Simulation summary

WMoTe4 in Pmn21 by GGA-PBE → N(E) within ~0.4 eV of E_F 0.332 states/eV per atom
(001)-oriented α-cristobalite silica surface, slab thickness = 5.3 Å by GGA-PBE → electron affinity χ 4.58 eV [experiment: SiO2 (amorphous): electron affinity = 0.9 eV (298 K)]